{"formula": "Ga0.875Al0.125N/Ga0.6875Al0.3125N heterostructure on a (0001) AlN substrate", "xc": "HSE06 with spin–orbit coupling", "remark": "this method failed a lab check: barrier for holes", "band offset VBM(first layer) − VBM(second layer) [eV]": 0.151}
{"formula": "InP/Hg0.3125Cd0.6875S0.5625Se0.4375 heterostructure on a (110) InP substrate", "xc": "HSE06 with spin–orbit coupling", "band offset VBM(first layer) − VBM(second layer) [eV]": 0.278, "theoretical E_g(first layer) [eV]": 1.384, "theoretical E_g(second layer) [eV]": 1.110}
{"formula": "SrSnO3/PbSnO3 heterostructure on a (001) PbSnO3 substrate", "xc": "a dielectric-dependent hybrid with spin–orbit coupling", "band offset VBM(first layer) − VBM(second layer) [eV]": -1.197, "theoretical E_g(first layer) [eV]": 4.177, "theoretical E_g(second layer) [eV]": 3.003}
{"formula": "Sr0.5Pb0.5Sn0.75Ti0.25O3/SrGeO3 heterostructure on a (001) SrTiO3 substrate", "xc": "a dielectric-dependent hybrid with spin–orbit coupling", "band offset VBM(first layer) − VBM(second layer) [eV]": 0.681, "theoretical E_g(first layer) [eV]": 3.816, "theoretical E_g(second layer) [eV]": 2.206}
{"formula": "NaNbO3/Pb0.5Ba0.5TiO3 heterostructure on a (001) Pb0.5Ba0.5TiO3 substrate", "xc": "a dielectric-dependent hybrid with spin–orbit coupling", "band offset VBM(first layer) − VBM(second layer) [eV]": -0.837, "theoretical E_g(first layer) [eV]": 3.244, "theoretical E_g(second layer) [eV]": 2.553}
{"formula": "Pb0.5Ca0.5ZrO3/Sr0.5Ca0.5Zr0.75Ti0.25O3 heterostructure on a (001) Sr0.5Ca0.5Zr0.75Ti0.25O3 substrate", "xc": "a dielectric-dependent hybrid with spin–orbit coupling", "band offset VBM(first layer) − VBM(second layer) [eV]": 1.378, "theoretical E_g(first layer) [eV]": 4.305, "theoretical E_g(second layer) [eV]": 4.876}
{"formula": "β-Al1.25In0.5Ga0.25O3/β-Ga1.75In0.25O3 heterostructure on a (−201) β-Ga1.75In0.25O3 substrate", "xc": "a dielectric-dependent hybrid with spin–orbit coupling", "remark": "this method failed a lab check: barrier for holes", "band offset VBM(first layer) − VBM(second layer) [eV]": -0.115}
{"formula": "CaTiO3/LaGaO3 heterostructure on a (001) LaAlO3 substrate", "xc": "a dielectric-dependent hybrid with spin–orbit coupling", "band offset VBM(first layer) − VBM(second layer) [eV]": -0.027, "theoretical E_g(first layer) [eV]": 3.935, "theoretical E_g(second layer) [eV]": 5.348}
{"formula": "β-AlGaO3/β-Ga1.75Al0.25O3 heterostructure on a (−201) β-AlGaO3 substrate", "xc": "a dielectric-dependent hybrid with spin–orbit coupling", "remark": "this method failed a lab check: barrier for holes", "band offset VBM(first layer) − VBM(second layer) [eV]": -0.201}
{"formula": "β-In0.5Al1.5O3/β-AlGaO3 heterostructure on a (001) β-Ga2O3 substrate", "xc": "a dielectric-dependent hybrid with spin–orbit coupling", "remark": "this method failed a lab check: barrier for holes", "band offset VBM(first layer) − VBM(second layer) [eV]": -0.143}
{"formula": "ZnS0.25Se0.75/Ge on Ge(110)", "xc": "HSE06 with spin–orbit coupling", "band offset VBM(first layer) − VBM(second layer) [eV]": -1.631, "theoretical E_g(first layer) [eV]": 2.370, "theoretical E_g(second layer) [eV]": 0.716}
{"formula": "Na0.5K0.5TaO3/LaIn0.5Al0.5O3 heterostructure on a (001) SrTiO3 substrate", "xc": "a dielectric-dependent hybrid with spin–orbit coupling", "band offset VBM(first layer) − VBM(second layer) [eV]": -0.021, "theoretical E_g(first layer) [eV]": 4.009, "theoretical E_g(second layer) [eV]": 6.431}
{"formula": "MgTe0.625S0.375/AlSb heterostructure on a (110) AlSb substrate", "xc": "HSE06 with spin–orbit coupling", "band offset VBM(first layer) − VBM(second layer) [eV]": -1.464, "theoretical E_g(first layer) [eV]": 2.745, "theoretical E_g(second layer) [eV]": 1.543}
{"formula": "β-Al1.5In0.5O3/β-AlIn0.25Ga0.75O3 on β-AlIn0.25Ga0.75O3(−201)", "xc": "a dielectric-dependent hybrid with spin–orbit coupling", "remark": "this method failed a lab check: barrier for holes", "band offset VBM(first layer) − VBM(second layer) [eV]": 0.023}
{"formula": "β-Ga1.75In0.25O3/β-Al0.5In0.25Ga1.25O3 heterostructure on a (001) β-Ga2O3 substrate", "xc": "a dielectric-dependent hybrid with spin–orbit coupling", "remark": "this method failed a lab check: barrier for holes", "band offset VBM(first layer) − VBM(second layer) [eV]": -0.027}
{"formula": "LaScO3/Pb0.5Sr0.5ZrO3 heterostructure on a (001) Pb0.5Sr0.5ZrO3 substrate", "xc": "a dielectric-dependent hybrid with spin–orbit coupling", "band offset VBM(first layer) − VBM(second layer) [eV]": -0.704, "theoretical E_g(first layer) [eV]": 6.066, "theoretical E_g(second layer) [eV]": 4.310}
{"formula": "AlN/GaN heterostructure on a (0001) Al0.5Ga0.5N substrate", "xc": "HSE06 with spin–orbit coupling", "remark": "this method failed a lab check: barrier for holes", "band offset VBM(first layer) − VBM(second layer) [eV]": -0.691, "measured": "the interface of AlN with GaN: valence band offset = 0.6 eV (GaN's edge is the higher, film, GaN/AlN growth order, on SiC or Al2O3, in situ XPS)"}
{"formula": "Na0.5K0.5NbO3/La0.5Bi0.5Al0.75In0.25O3 heterostructure on a (001) SrTiO3 substrate", "xc": "a dielectric-dependent hybrid with spin–orbit coupling", "band offset VBM(first layer) − VBM(second layer) [eV]": -0.552, "theoretical E_g(first layer) [eV]": 3.110, "theoretical E_g(second layer) [eV]": 4.112}
{"formula": "Ga0.1875Al0.8125N/AlN heterostructure on a (10−10) In0.0625Al0.9375N substrate", "xc": "HSE06 with spin–orbit coupling", "remark": "this method failed a lab check: barrier for holes", "band offset VBM(first layer) − VBM(second layer) [eV]": 0.173}
{"formula": "Ga0.4375Al0.5625N/Ga0.8125Al0.1875N heterostructure on a (10−10) GaN substrate", "xc": "HSE06 with spin–orbit coupling", "remark": "this method failed a lab check: barrier for holes", "band offset VBM(first layer) − VBM(second layer) [eV]": -0.226}
{"formula": "KNbO3/CaZrO3 heterostructure on a (001) SrTiO3 substrate", "xc": "a dielectric-dependent hybrid with spin–orbit coupling", "band offset VBM(first layer) − VBM(second layer) [eV]": 0.253, "theoretical E_g(first layer) [eV]": 2.983, "theoretical E_g(second layer) [eV]": 6.229}
{"formula": "CaTi0.25Hf0.75O3/KNbO3 heterostructure on a (001) SrTiO3 substrate", "xc": "a dielectric-dependent hybrid with spin–orbit coupling", "band offset VBM(first layer) − VBM(second layer) [eV]": -0.167, "theoretical E_g(first layer) [eV]": 5.098, "theoretical E_g(second layer) [eV]": 2.983}
{"formula": "CaSn0.5Ti0.5O3/K0.5Ag0.5Ta0.5Nb0.5O3 on LSAT(001)", "xc": "a dielectric-dependent hybrid with spin–orbit coupling", "band offset VBM(first layer) − VBM(second layer) [eV]": -0.969, "theoretical E_g(first layer) [eV]": 5.378, "theoretical E_g(second layer) [eV]": 2.826}
{"formula": "LaGa0.75Al0.25O3/SrTi0.25Sn0.75O3 heterostructure on a (001) SrTiO3 substrate", "xc": "a dielectric-dependent hybrid with spin–orbit coupling", "band offset VBM(first layer) − VBM(second layer) [eV]": 0.575, "theoretical E_g(first layer) [eV]": 5.949, "theoretical E_g(second layer) [eV]": 5.517}
{"formula": "Sn0.03125Ge0.96875/ZnSe heterostructure on a (110) GaAs substrate", "xc": "HSE06 with spin–orbit coupling", "band offset VBM(first layer) − VBM(second layer) [eV]": 1.629, "theoretical E_g(first layer) [eV]": 0.579, "theoretical E_g(second layer) [eV]": 2.318}
{"formula": "Ag0.5K0.5TaO3/Bi0.5La0.5GaO3 heterostructure on a (001) Ag0.5K0.5TaO3 substrate", "xc": "a dielectric-dependent hybrid with spin–orbit coupling", "band offset VBM(first layer) − VBM(second layer) [eV]": -0.478, "theoretical E_g(first layer) [eV]": 3.584, "theoretical E_g(second layer) [eV]": 4.133}
{"formula": "LaSc0.75Al0.25O3/PbSnO3 heterostructure on a (001) PbSnO3 substrate", "xc": "a dielectric-dependent hybrid with spin–orbit coupling", "band offset VBM(first layer) − VBM(second layer) [eV]": -0.615, "theoretical E_g(first layer) [eV]": 6.208, "theoretical E_g(second layer) [eV]": 3.003}
{"formula": "LaLu0.75Al0.25O3/LaSc0.5Ga0.5O3 heterostructure on a (001) LaSc0.5Ga0.5O3 substrate", "xc": "a dielectric-dependent hybrid with spin–orbit coupling", "band offset VBM(first layer) − VBM(second layer) [eV]": 0.575, "theoretical E_g(first layer) [eV]": 6.337, "theoretical E_g(second layer) [eV]": 6.556}
{"formula": "KNb0.25Ta0.75O3/Na0.5K0.5TaO3 heterostructure on a (001) Na0.5K0.5TaO3 substrate", "xc": "a dielectric-dependent hybrid with spin–orbit coupling", "band offset VBM(first layer) − VBM(second layer) [eV]": 0.051, "theoretical E_g(first layer) [eV]": 3.514, "theoretical E_g(second layer) [eV]": 3.946}
{"formula": "β-In0.25Al0.75GaO3/β-Al1.25In0.25Ga0.5O3 heterostructure on a (001) β-Ga2O3 substrate", "xc": "a dielectric-dependent hybrid with spin–orbit coupling", "remark": "this method failed a lab check: barrier for holes", "band offset VBM(first layer) − VBM(second layer) [eV]": 0.224}
{"formula": "CaTiO3/KTaO3 heterostructure on a (001) SrTiO3 substrate", "xc": "a dielectric-dependent hybrid with spin–orbit coupling", "band offset VBM(first layer) − VBM(second layer) [eV]": 0.247, "theoretical E_g(first layer) [eV]": 3.834, "theoretical E_g(second layer) [eV]": 3.854}
{"formula": "LaSc0.75Al0.25O3/CaZrO3 heterostructure on a (001) CaZrO3 substrate", "xc": "a dielectric-dependent hybrid with spin–orbit coupling", "band offset VBM(first layer) − VBM(second layer) [eV]": 0.538, "theoretical E_g(first layer) [eV]": 6.267, "theoretical E_g(second layer) [eV]": 6.155}